Computed values

1. BiIn2FeO6 in R3: PBEsol+U (remark: not the ground state) largest local spin magnetic moment μ_spin 4.135 μB
2. F₂FeMoO₃ in Cmcm, No. 63: PBE+U largest local spin magnetic moment μ_spin 3.770 μB
3. PdRu8 in I4/mmm: GFN1-xTB (tight binding) frequency of the lowest Γ-point optical mode (negative values denote imaginary frequencies) 48.33 cm^-1
4. RbRaF6 in Pm-3: GGA-PBEsol (remark: doubtful: the cells may differ in a second way, such as a distortion that only some of them made, so their differences needn't come from the stated change) mean density of states in a window of roughly ±0.4 eV centred on EF 0.991 states/eV per atom
5. Mo₃Ni₂O₈ in P6₃mc, No. 186, -1% uniaxial strain along [0001]: PBEsol+DMFT (remark: doubtful: a label or description may not fit the structure that was computed) largest lasting magnetic moment of any d shell in the paramagnetic regime 1.870 μB, maximum short-time (τ = 0) d-shell moment 1.919 μB
6. CNb₃Sb in Cmcm, No. 63: PET-OMat-S (machine-learned potential) B0 160 GPa
7. tetradymite (Bi₂STe₂) in R3̄m, No. 166: SCAN (remark: doubtful: it includes the strain energy of another functional's geometry) E_form -0.22 eV per atom
8. orthorhombic perovskite strontium molybdate(IV) in Imma, No. 74, +0.8% biaxial strain in the (001) plane: PET-OMAD-S (machine-learned potential) cell volume per atom 12.4 A^3/atom